Simulation summary

formula & system & theory & remark & result \\
\hline
amorphous Si3N4 with 4.3 NH2 and 4.3 NH per nm² & reaction HfI4 → HfI3* + I*, 1.16 nm² cell, gas at 10 Pa & transition-state theory on r2SCAN+rVV10 & this method missed its lab check on sticking probabilities; includes a surface proton's move; its edge-sharing tetrahedra may be unusually reactive; one patch of a glass that a learned potential made; the saddle may be that of another motion; the slab has a lower form; with estimated vibrations & log10(ν / s⁻¹) of the reaction out of the adsorbed state at 250 °C 11.8; log10[k(250 °C)/s⁻¹] for the adsorbed precursor state reacting -5.3 \\
amorphous phase of InGaZnO$_4$ (270 K/ps quench) & Zn atom (bonded to 4 O at 1.94 to 2.02 Å), melt-quench model no. 3, without defects & r²SCAN & such values missed their lab check; a learned potential made the glass & C_Q(⁶⁷Zn) -8.0 MHz; electric field gradient asymmetry parameter 0.63 \\
gaseous SiCl(NMe2)3 & name: chlorotris(dimethylamino)silane & PBE0-D3(BJ)//ωB97X-D3(BJ) & not checked against measurements & IE_v 7.88 eV; adiabatic ionization energy (AIE) 7.32 eV \\
polar o-HfO$_2$ with 6.25% of the cations replaced by Al and 1.56% of the O sites left vacant as compensation & (001) film, -2% biaxial strain, Hf$_{30}$Al$_2$O$_{63}$ SQS cell, homogeneous polarization switching via Pbcm with O crossing the cation planes & LDA & not checked against measurements & polarisation switching barrier 130.6 meV per formula unit; relative energy of the reversed state (initial state = 0, dopants not redistributed) 14.5 meV per formula unit; spontaneous polarization P$_s$ (half the switched charge along c) 70.8 μC cm⁻² \\
gas-phase dissociation GeMe2I2 → GeMe2I + I & - & CCSD(T)//ωB97X-D3(BJ) & not checked against measurements & bond dissociation energy (BDE) at 0 K 2.88 eV \\
methylated amorphous SiO2 (a model of SiOCH), with 2.8 Si-CH3 and 1.4 OH per nm² & reaction O-H* + Ru(acac)3 → O-Ru(acac)2* + Hacac (Ru(acac)3 = tris(acetylacetonato)ruthenium) at a full inhibitor layer of acetic acid (bound by AcOH + OH* → C2H3O2* + H2O; 0.7 per nm²), 1.45 nm² cell, gas at 10 Pa & transition-state theory on rev-vdW-DF2//r2SCAN+rVV10 & not checked against measurements; crowded by its periodic images; one patch of a glass that a learned potential made; the slab may have a lower form; with estimated vibrations & E$_a$(from adsorbed state, 250 °C) in the Arrhenius rate law 2.35 eV; log10[k(250 °C)/s⁻¹] for the adsorbed precursor state reacting -12.1 \\
gaseous Ir(PF3)⁺ & cation of: (trifluorophosphine)iridium & ωB97M-V//ωB97X-D3(BJ) & - & spin multiplicity of the ground state 3 \\
amorphous 1:4:1 indium-gallium-zinc oxide & O atom (neighbours Zn at 1.97 Å (which has 4 O), Zn at 2.00 Å (5 O), Ga at 2.03 Å (5 O), In at 2.35 Å (4 O); 3.25 Å from the defect) at an O vacancy holding one H (charge 0; as H on metal; the missing O was bonded to 1 In, 1 Ga and 1 Zn; nearest metals Ga at 1.7 Å, In at 1.8 Å, Zn at 2.1 Å, Ga at 3.5 Å and Zn at 3.6 Å) & LAK on r2SCAN geometries & not checked against measurements; a learned potential made the glass; it may ionize in a larger cell; this form is never the stable one in HSE06 & isotropic hyperfine interaction constant of the ¹⁷O nucleus -63.4 MHz; principal ¹⁷O HFCC (smallest in magnitude) -54.2 MHz; ¹⁷O hyperfine principal value (intermediate in magnitude) -54.4 MHz; largest-magnitude principal component of the oxygen-17 hyperfine interaction -81.4 MHz \\